Formula	Symmetry	Method	Result
trigonal SnHfS₄	P3̄m1	HSE06	calculated minimum direct band gap 2.55 eV
rhombohedral RbTlB₂F₈	R3̄m	r2SCAN	E_f -3.0 eV/atom
rhombohedral PtCs₅Te	R3m	rev-vdW-DF2	volume 57 Å^3/atom
hexagonal Ni₄As₅	P6̄m2	r2SCAN	volume 15 Å^3/atom